Relaxed structures from a DFT study of interstitial Zn at the Ga core of the perfect 60° dislocation in GaAs (F-43m)

They can include metastable forms and reference structures, such as a clean host or a free molecule. Learned potentials proposed many of the starting structures, and made any amorphous part.

The defect in the perfect supercell (As288Ga288Zn, charge +1, net moment 1 μB), relaxed in r2SCAN:
577
Lattice="20.8284 -19.6372 0 20.8284 19.6372 0 0 0 16.0337" pbc="T T T"
As 20.828 -17.183 0
Ga 23.142 -16.369 0
As 16.202 -13.902 0
As 23.136 -13.915 0
Ga 18.517 -13.087 0
Ga 25.449 -13.105 0
As 25.439 -10.651 0
As 11.571 -10.635 0
As 18.513 -10.634 0
Ga 27.752 -9.858 0.001
Ga 13.885 -9.817 0
Ga 20.826 -9.818 0
As 13.884 -7.364 0
As 20.823 -7.364 0
As 27.669 -7.401 0
Ga 29.948 -6.594 0.003
Ga 9.258 -6.546 0
Ga 16.198 -6.545 0
Ga 23.132 -6.543 0
As 9.258 -4.092 0
As 16.198 -4.092 0
As 23.137 -4.09 0
As 30.061 -4.076 -0.001
As 37.041 -4.087 0.002
Ga 4.632 -3.273 0
Ga 11.571 -3.275 0
Ga 18.511 -3.273 0
Ga 25.447 -3.268 0
Ga 32.398 -3.134 0.003
As 4.629 -0.819 0
As 11.571 -0.82 0
As 18.513 -0.819 0
As 25.453 -0.816 0
As 39.346 -0.815 0
As 32.399 -0.716 0
Ga 0.006 0.001 0
Ga 6.944 -0.004 0
Ga 13.885 -0.004 0
Ga 20.825 0 0
Ga 27.763 0.007 0.001
Ga 34.743 0.028 0.001
As 6.942 2.451 0
As 13.886 2.451 0
As 20.828 2.454 0
As 27.768 2.458 0
As 34.72 2.474 0
Ga 9.256 3.265 0
Ga 16.2 3.267 0
Ga 23.141 3.274 0
Ga 30.08 3.281 0
Ga 37.037 3.285 0
As 9.255 5.721 0
As 16.202 5.722 0
As 23.143 5.728 0
As 30.084 5.733 0
Ga 11.571 6.527 0
Ga 18.516 6.542 0
Ga 25.457 6.547 0
Ga 32.399 6.549 0
As 11.571 8.986 0.001
As 18.518 8.998 0
As 25.458 9.001 0
Ga 13.887 9.786 0
Ga 20.833 9.817 0
Ga 27.772 9.82 0
As 20.834 12.272 0
As 27.773 12.274 0
Ga 16.232 13.1 0
Ga 23.149 13.092 0
As 23.146 15.546 0
Ga 18.531 16.37 0.001
Ga 19.675 -16.362 2.005
As 19.67 -13.909 2.005
As 26.61 -13.915 2.005
Ga 15.043 -13.087 2.005
Ga 21.984 -13.093 2.005
As 15.042 -10.634 2.004
As 21.98 -10.639 2.005
As 28.921 -10.646 2.007
Ga 10.414 -9.817 2.004
Ga 17.356 -9.817 2.004
Ga 24.292 -9.823 2.008
As 10.415 -7.364 2.004
As 17.354 -7.364 2.004
As 24.278 -7.367 2.01
As 31.23 -7.382 2.022
Ga 12.728 -6.546 2.004
Ga 19.666 -6.545 2.005
Ga 26.579 -6.54 2.029
As 5.787 -4.092 2.004
As 12.728 -4.092 2.004
As 19.668 -4.091 2.004
As 26.602 -4.089 2.006
As 33.569 -4.073 2.024
Ga 8.102 -3.275 2.004
Ga 15.042 -3.274 2.004
Ga 21.98 -3.271 2.005
Ga 28.908 -3.26 2.028
Ga 35.901 -3.258 2.008
As 1.159 -0.818 2.005
As 8.1 -0.82 2.004
As 15.042 -0.82 2.004
As 21.983 -0.818 2.004
As 28.922 -0.81 2.007
As 35.876 -0.808 2.008
Ga 3.474 -0.001 2.004
Ga 10.414 -0.004 2.004
Ga 17.356 -0.003 2.004
Ga 24.295 0.003 2.005
Ga 31.227 0.029 2.029
Ga 38.196 0.007 2.005
As 3.471 2.453 2.004
As 10.414 2.451 2.004
As 17.357 2.452 2.004
As 24.298 2.456 2.004
As 31.239 2.475 2.01
As 38.187 2.46 2.005
Ga 5.785 3.267 2.005
Ga 12.728 3.265 2.005
Ga 19.671 3.271 2.004
Ga 26.61 3.276 2.005
Ga 33.558 3.281 2.008
As 12.729 5.721 2.006
As 19.672 5.726 2.004
As 26.614 5.729 2.004
As 33.557 5.733 2.005
Ga 8.096 6.533 2.005
Ga 15.045 6.533 2.005
Ga 21.987 6.545 2.004
Ga 28.927 6.55 2.004
As 15.049 8.992 2.007
As 21.988 8.999 2.004
As 28.928 9.003 2.004
Ga 10.41 9.785 2.007
Ga 17.364 9.813 2.005
Ga 24.302 9.819 2.004
As 17.367 12.27 2.007
As 24.303 12.273 2.004
Ga 19.684 13.093 2.005
Ga 26.617 13.092 2.004
As 19.677 15.546 2.006
Ga 21.993 16.365 2.005
Ga 33.619 -6.587 2.11
As 20.829 -17.182 4.009
Ga 23.144 -16.365 4.009
As 16.199 -13.908 4.009
As 23.141 -13.911 4.009
Ga 18.513 -13.09 4.009
Ga 25.455 -13.096 4.01
As 11.571 -10.634 4.009
As 18.511 -10.637 4.009
As 25.452 -10.64 4.01
Ga 13.885 -9.816 4.009
Ga 20.824 -9.819 4.01
Ga 27.764 -9.825 4.013
As 13.884 -7.363 4.008
As 20.819 -7.365 4.011
As 27.761 -7.368 4.012
Ga 9.259 -6.546 4.008
Ga 16.198 -6.545 4.008
Ga 23.128 -6.545 4.015
Ga 30.067 -6.539 4.032
As 9.258 -4.092 4.008
As 16.198 -4.091 4.008
As 23.136 -4.091 4.01
As 30.079 -4.087 4.017
As 37.037 -4.089 4.015
Ga 4.633 -3.273 4.008
Ga 11.571 -3.275 4.008
Ga 18.511 -3.274 4.008
Ga 25.446 -3.269 4.014
Ga 32.386 -3.258 4.033
As 4.63 -0.819 4.009
As 11.571 -0.82 4.008
As 18.513 -0.82 4.008
As 25.452 -0.816 4.009
As 32.399 -0.808 4.013
As 39.346 -0.816 4.01
Ga 0.005 0.002 4.009
Ga 6.944 -0.003 4.008
Ga 13.885 -0.004 4.008
Ga 20.825 0 4.008
Ga 27.763 0.007 4.014
Ga 34.716 0.008 4.013
As 6.942 2.451 4.009
As 13.886 2.451 4.009
As 20.828 2.454 4.008
As 27.768 2.459 4.01
As 34.715 2.459 4.01
Ga 9.257 3.266 4.009
Ga 16.2 3.267 4.008
Ga 23.141 3.273 4.008
Ga 30.079 3.286 4.015
Ga 37.03 3.277 4.01
As 9.256 5.722 4.01
As 16.203 5.722 4.009
As 23.143 5.727 4.008
As 30.084 5.736 4.011
Ga 11.571 6.532 4.01
Ga 18.516 6.542 4.008
Ga 25.457 6.547 4.008
Ga 32.399 6.55 4.01
As 11.572 8.991 4.014
As 18.518 8.998 4.009
As 25.458 9.001 4.008
Ga 13.893 9.781 4.019
Ga 20.833 9.817 4.008
Ga 27.772 9.82 4.008
As 20.835 12.272 4.009
As 27.773 12.274 4.008
Ga 16.238 13.097 4.019
Ga 23.15 13.092 4.008
As 23.146 15.546 4.009
Ga 18.526 16.369 4.011
As 13.934 12.239 4.081
Ga 19.673 -16.363 6.013
As 19.67 -13.909 6.013
As 26.612 -13.912 6.013
Ga 15.042 -13.089 6.013
Ga 21.984 -13.093 6.013
As 15.041 -10.636 6.013
As 21.982 -10.638 6.013
As 28.925 -10.641 6.014
Ga 10.414 -9.817 6.013
Ga 17.355 -9.818 6.013
Ga 24.295 -9.82 6.014
As 10.414 -7.364 6.012
As 17.352 -7.364 6.013
As 24.293 -7.365 6.014
As 31.241 -7.368 6.018
Ga 12.728 -6.545 6.012
Ga 19.664 -6.545 6.015
Ga 26.603 -6.544 6.017
Ga 33.548 -6.541 6.036
As 5.788 -4.091 6.012
As 12.728 -4.092 6.012
As 19.667 -4.091 6.013
As 26.608 -4.09 6.014
As 33.56 -4.089 6.018
Ga 8.102 -3.274 6.012
Ga 15.041 -3.274 6.012
Ga 21.979 -3.271 6.014
Ga 28.917 -3.266 6.021
Ga 35.875 -3.267 6.016
As 1.16 -0.818 6.013
As 8.101 -0.82 6.013
As 15.042 -0.82 6.012
As 21.982 -0.817 6.013
As 28.925 -0.814 6.015
As 35.873 -0.815 6.014
Ga 3.475 0 6.013
Ga 10.415 -0.004 6.013
Ga 17.356 -0.004 6.012
Ga 24.294 0.003 6.014
Ga 31.236 0.009 6.018
Ga 38.189 0.004 6.013
As 3.472 2.454 6.013
As 10.414 2.451 6.013
As 17.358 2.45 6.011
As 24.298 2.456 6.013
As 31.241 2.461 6.014
As 38.186 2.457 6.013
Ga 5.786 3.27 6.013
Ga 12.728 3.265 6.013
Ga 19.671 3.271 6.012
Ga 26.61 3.277 6.014
Ga 33.556 3.278 6.014
As 12.73 5.721 6.014
As 19.673 5.725 6.012
As 26.613 5.73 6.013
As 33.556 5.73 6.013
Ga 8.098 6.54 6.013
Ga 15.046 6.53 6.016
Ga 21.987 6.545 6.012
Ga 28.926 6.551 6.014
As 15.052 8.985 6.022
As 21.989 8.999 6.012
As 28.928 9.004 6.013
Ga 10.409 9.812 6.016
Ga 17.364 9.813 6.014
Ga 24.303 9.819 6.012
As 17.374 12.27 6.022
As 24.305 12.273 6.011
Ga 19.688 13.092 6.016
Ga 26.618 13.092 6.012
As 19.678 15.546 6.015
Ga 21.993 16.366 6.013
As 20.829 -17.182 8.017
Ga 23.144 -16.365 8.017
As 16.199 -13.908 8.017
As 23.141 -13.911 8.017
Ga 18.514 -13.09 8.017
Ga 25.455 -13.094 8.017
As 11.571 -10.635 8.017
As 18.512 -10.636 8.017
As 25.454 -10.639 8.017
Ga 13.884 -9.817 8.017
Ga 20.825 -9.819 8.017
Ga 27.766 -9.822 8.017
As 13.883 -7.364 8.017
As 20.823 -7.364 8.017
As 27.766 -7.366 8.017
Ga 9.258 -6.546 8.017
Ga 16.196 -6.545 8.017
Ga 23.135 -6.545 8.017
Ga 30.076 -6.543 8.017
As 9.258 -4.092 8.017
As 16.198 -4.091 8.017
As 23.137 -4.091 8.017
As 30.082 -4.09 8.017
As 37.033 -4.089 8.018
Ga 4.633 -3.273 8.017
Ga 11.572 -3.275 8.017
Ga 18.51 -3.273 8.017
Ga 25.448 -3.269 8.017
Ga 32.394 -3.266 8.017
As 4.63 -0.819 8.017
As 11.571 -0.82 8.017
As 18.512 -0.819 8.017
As 25.453 -0.816 8.017
As 32.399 -0.814 8.017
As 39.345 -0.816 8.017
Ga 0.004 0.002 8.017
Ga 6.944 -0.002 8.017
Ga 13.885 -0.004 8.017
Ga 20.825 0.001 8.017
Ga 27.764 0.006 8.017
Ga 34.714 0.006 8.017
As 6.943 2.452 8.017
As 13.886 2.451 8.017
As 20.827 2.455 8.017
As 27.769 2.458 8.017
As 34.715 2.458 8.017
Ga 9.257 3.268 8.017
Ga 16.202 3.262 8.016
Ga 23.14 3.274 8.017
Ga 30.082 3.279 8.017
Ga 37.029 3.276 8.017
As 9.256 5.724 8.017
As 16.206 5.715 8.016
As 23.143 5.728 8.017
As 30.084 5.732 8.017
Ga 11.57 6.538 8.017
Ga 18.518 6.54 8.016
Ga 25.456 6.548 8.017
Ga 32.399 6.549 8.017
As 11.57 8.995 8.017
As 18.521 8.996 8.017
As 25.458 9.001 8.017
Ga 13.884 9.809 8.016
Ga 20.835 9.816 8.017
Ga 27.771 9.822 8.017
As 13.895 12.267 8.014
As 20.842 12.271 8.016
As 27.773 12.275 8.017
Ga 16.208 13.096 8.017
Ga 23.154 13.092 8.016
As 23.147 15.546 8.017
Ga 18.521 16.368 8.017
Ga 19.673 -16.363 10.021
As 19.67 -13.909 10.021
As 26.613 -13.912 10.021
Ga 15.042 -13.089 10.021
Ga 21.984 -13.092 10.021
As 15.041 -10.636 10.021
As 21.982 -10.638 10.021
As 28.925 -10.64 10.02
Ga 10.414 -9.817 10.021
Ga 17.355 -9.818 10.021
Ga 24.295 -9.82 10.02
As 10.414 -7.363 10.021
As 17.352 -7.364 10.02
As 24.293 -7.365 10.02
As 31.24 -7.368 10.017
Ga 12.727 -6.545 10.021
Ga 19.664 -6.545 10.019
Ga 26.603 -6.544 10.017
Ga 33.547 -6.54 9.992
As 5.788 -4.091 10.021
As 12.728 -4.092 10.021
As 19.667 -4.091 10.021
As 26.608 -4.09 10.02
As 33.56 -4.089 10.018
Ga 8.102 -3.274 10.021
Ga 15.041 -3.274 10.021
Ga 21.979 -3.271 10.02
Ga 28.916 -3.265 10.013
Ga 35.876 -3.267 10.019
As 1.16 -0.818 10.021
As 8.101 -0.82 10.021
As 15.042 -0.82 10.021
As 21.982 -0.817 10.021
As 28.925 -0.813 10.02
As 35.873 -0.815 10.02
Ga 3.475 0 10.021
Ga 10.414 -0.004 10.021
Ga 17.356 -0.004 10.021
Ga 24.294 0.003 10.02
Ga 31.237 0.009 10.016
Ga 38.19 0.004 10.021
As 3.472 2.454 10.021
As 10.414 2.451 10.021
As 17.358 2.45 10.022
As 24.298 2.456 10.021
As 31.241 2.461 10.02
As 38.186 2.457 10.021
Ga 5.786 3.27 10.021
Ga 12.728 3.266 10.021
Ga 19.671 3.271 10.021
Ga 26.61 3.277 10.02
Ga 33.556 3.277 10.02
As 12.73 5.722 10.02
As 19.673 5.726 10.021
As 26.613 5.73 10.021
As 33.556 5.73 10.021
Ga 8.098 6.54 10.021
Ga 15.047 6.529 10.016
Ga 21.987 6.545 10.021
Ga 28.926 6.551 10.019
As 15.053 8.984 10.01
As 21.989 8.999 10.021
As 28.928 9.004 10.02
Ga 10.409 9.812 10.018
Ga 17.365 9.813 10.02
Ga 24.303 9.819 10.021
As 17.376 12.269 10.01
As 24.305 12.273 10.022
Ga 19.689 13.092 10.017
Ga 26.618 13.092 10.021
As 19.677 15.546 10.02
Ga 21.993 16.366 10.02
As 13.941 12.234 11.941
As 20.829 -17.182 12.025
Ga 23.144 -16.365 12.025
As 16.199 -13.908 12.025
As 23.141 -13.911 12.025
Ga 18.513 -13.091 12.024
Ga 25.455 -13.096 12.024
As 11.571 -10.634 12.025
As 18.511 -10.637 12.025
As 25.453 -10.64 12.024
Ga 13.885 -9.817 12.025
Ga 20.824 -9.819 12.024
Ga 27.765 -9.824 12.022
As 13.884 -7.363 12.025
As 20.819 -7.365 12.023
As 27.762 -7.367 12.022
Ga 9.258 -6.546 12.025
Ga 16.197 -6.545 12.025
Ga 23.127 -6.545 12.018
Ga 30.068 -6.537 12.003
As 9.258 -4.092 12.025
As 16.198 -4.091 12.025
As 23.136 -4.091 12.024
As 30.077 -4.086 12.018
As 37.037 -4.089 12.02
Ga 4.632 -3.273 12.025
Ga 11.571 -3.275 12.025
Ga 18.511 -3.273 12.025
Ga 25.446 -3.268 12.02
Ga 32.384 -3.259 12.003
As 4.63 -0.819 12.025
As 11.571 -0.82 12.025
As 18.513 -0.82 12.026
As 25.452 -0.816 12.024
As 32.399 -0.809 12.021
As 39.346 -0.816 12.024
Ga 0.005 0.002 12.025
Ga 6.944 -0.003 12.025
Ga 13.885 -0.004 12.025
Ga 20.825 0 12.025
Ga 27.763 0.008 12.02
Ga 34.717 0.007 12.021
As 6.942 2.451 12.025
As 13.886 2.451 12.025
As 20.828 2.454 12.025
As 27.768 2.46 12.024
As 34.715 2.459 12.024
Ga 9.257 3.266 12.025
Ga 16.2 3.266 12.025
Ga 23.141 3.273 12.025
Ga 30.079 3.286 12.019
Ga 37.03 3.277 12.024
As 9.256 5.722 12.024
As 16.203 5.722 12.024
As 23.143 5.727 12.025
As 30.084 5.736 12.023
Ga 11.571 6.532 12.024
Ga 18.516 6.541 12.025
Ga 25.457 6.547 12.025
Ga 32.399 6.55 12.024
As 11.571 8.991 12.02
As 18.518 8.997 12.025
As 25.458 9.001 12.025
Ga 13.894 9.776 12.013
Ga 20.834 9.817 12.025
Ga 27.772 9.82 12.025
As 20.835 12.272 12.024
As 27.773 12.274 12.026
Ga 16.243 13.097 12.014
Ga 23.149 13.092 12.025
As 23.146 15.546 12.025
Ga 18.526 16.368 12.024
Ga 33.63 -6.596 13.91
Ga 19.674 -16.362 14.029
As 19.67 -13.909 14.029
As 26.611 -13.914 14.029
Ga 15.043 -13.087 14.029
Ga 21.984 -13.093 14.028
As 15.042 -10.634 14.029
As 21.98 -10.639 14.028
As 28.921 -10.645 14.027
Ga 10.414 -9.817 14.029
Ga 17.356 -9.817 14.029
Ga 24.292 -9.823 14.025
As 10.415 -7.364 14.03
As 17.354 -7.363 14.029
As 24.278 -7.367 14.024
As 31.232 -7.38 14.012
Ga 12.728 -6.546 14.029
Ga 19.666 -6.545 14.029
Ga 26.579 -6.54 14.004
As 5.787 -4.092 14.029
As 12.728 -4.092 14.029
As 19.668 -4.091 14.029
As 26.602 -4.089 14.028
As 33.569 -4.077 14.011
Ga 8.102 -3.275 14.029
Ga 15.042 -3.274 14.029
Ga 21.98 -3.271 14.028
Ga 28.907 -3.259 14.007
Ga 35.902 -3.26 14.03
As 1.159 -0.818 14.029
As 8.1 -0.82 14.029
As 15.042 -0.82 14.029
As 21.983 -0.818 14.029
As 28.922 -0.809 14.028
As 35.876 -0.81 14.027
Ga 3.474 -0.001 14.029
Ga 10.414 -0.004 14.029
Ga 17.356 -0.003 14.029
Ga 24.295 0.003 14.029
Ga 31.226 0.029 14.005
Ga 38.195 0.006 14.029
As 3.471 2.453 14.029
As 10.414 2.451 14.029
As 17.357 2.452 14.029
As 24.298 2.456 14.03
As 31.239 2.475 14.024
As 38.187 2.459 14.029
Ga 5.785 3.267 14.029
Ga 12.728 3.265 14.029
Ga 19.671 3.271 14.029
Ga 26.61 3.277 14.029
Ga 33.559 3.281 14.026
As 12.73 5.721 14.028
As 19.673 5.726 14.03
As 26.614 5.729 14.03
As 33.557 5.733 14.029
Ga 8.097 6.533 14.029
Ga 15.045 6.533 14.029
Ga 21.987 6.545 14.029
Ga 28.927 6.55 14.029
As 15.049 8.991 14.027
As 21.988 8.999 14.03
As 28.928 9.003 14.029
Ga 10.412 9.786 14.029
Ga 17.365 9.812 14.029
Ga 24.302 9.819 14.03
As 17.368 12.269 14.027
As 24.303 12.273 14.029
Ga 19.684 13.093 14.029
Ga 26.617 13.092 14.029
As 19.677 15.546 14.029
Ga 21.993 16.365 14.029
Zn 32.395 -5.732 16.018
As 13.909 12.258 16.031
